First-principles data

1. bare monoclinic-phase HfO2 (-111) substrate, C atom (in C6H18N3Zr; bonded to 3 H and N; one of 6 alike) of the adsorbed product of the step Zr(NMe2)4 → Zr(NMe2)3* + NMe2*, 0.76 nm⁻² coverage: HSE06 ΔSCF on r2SCAN+rVV10 geometries (remark: not checked against measurements; the product may have lower forms) C 1s core-level shift (CLS) vs. gas-phase Zr(NMe2)4 C bonded to 3 H and N, mean of 8 alike atoms -0.11 eV
2. hydroxylated α-cristobalite SiO2(101) (single silanols, 4.9 OH/nm²), C atom (bonded to H, 2 C and Mg; one of 8 alike) of intact adsorbed Mg(EtCp)2, 0.61 nm⁻² coverage: HSE06 ΔSCF on r2SCAN+rVV10 geometries (remark: not checked against measurements) core-level C 1s binding-energy shift (relative to C bonded to H, 2 C and Mg in gaseous Mg(EtCp)2, a mean over 8 such atoms) -0.99 eV
3. hydroxylated α-Al2O3(0001) surface with 15.3 bridging OH groups per nm², C atom (in C3H8AlO2; bonded to H, O and 2 C) of the adsorbed product of the step O-AlMe(OiPr)* + H2O → O-Al(OH)(OiPr)* + CH4 (earlier: AlMe2(OiPr) monomer binds at O-H and loses Me as CH4), 0.73 nm⁻² coverage: r2SCAN ΔSCF on r2SCAN+rVV10 geometries (remark: not checked against measurements; the product may have lower forms) shift in carbon 1s binding energy from that of carbon bonded to H, O and 2 C in an isolated AlMe2(OiPr) molecule -1.59 eV, initial-state part of the C 1s shift (relative to C bonded to H, O and 2 C in gaseous AlMe2(OiPr)) -0.82 eV
4. bare monoclinic ZrO2(-111), C atom (bonded to 2 F and C, and to O of the surface) of intact adsorbed hexafluorobutadiene, coverage 0.75 per nm²: PBEsol ΔSCF on r2SCAN+rVV10 geometries (remark: not checked against measurements; at best metastable, as a reacted form is lower) C 1s core-level shift with respect to C bound to 2 F and another C in gaseous C4F6 -0.28 eV
5. β-Si3N4 (0001) with surface densities of 6.0 nm⁻² for OH and 6.0 nm⁻² for NH, C atom (in C11H24N3Zr; bonded to H, 2 C and Zr; one of 5 alike) of reacted ZrCp(NMe2)3 (turned into C11H24N3Zr (with H from the slab, on O)), 0.67 nm⁻² coverage: r2SCAN ΔSCF on r2SCAN+rVV10 geometries (remark: not checked against measurements; the surface is metastable, as it has a lower form; other products may be lower) shift in C 1s binding energy relative to the C with H, 2 C and Zr neighbours in gaseous ZrCp(NMe2)3 -0.03 eV, initial-state part of the C 1s shift (relative to C bonded to H, 2 C and Zr in gaseous ZrCp(NMe2)3) 0.72 eV, final-state (screening) part of the C 1s shift (relative to C bonded to H, 2 C and Zr in gaseous ZrCp(NMe2)3) -0.75 eV
6. nitrided SiO2/4H-SiC (polar faces), C atom (bonded to 1 O at 1.47 Å and 3 Si at 1.93 to 1.98 Å; 2.5 Å from the defect's centre; 0.6 Å into the 4H-SiC from the interface at the C face (000-1) of 4H-SiC) at interstitial H (charge +1; 2.3 Å into the 4H-SiC from the interface at the C face (000-1) of 4H-SiC) in a stack: PBEsol ΔSCF on HSE06 geometries (remark: atoms' shifts narrowly missed their lab check; one small model of the interface; not converged with the cell's size) ΔEB(C 1s) relative to the mean EB inside the 4H-SiC without the defect 2.79 eV, initial-state contribution to the C 1s core-level shift relative to the mean line position inside defect-free 4H-SiC 2.61 eV